DFT results

Calculations on Ti3Ir2NiAl3 [P-62m] with WC yield a density of states within about 0.2 eV of the Fermi level of 0.377 states/eV per atom. Calculations on CaF2-type platinum dialuminide (strained +2.25% in shear between [001] and [110]) with MEAM (force field) yield an energy relative to the unstrained cell of 2.695 meV/atom and a shear stress of 2.180 GPa.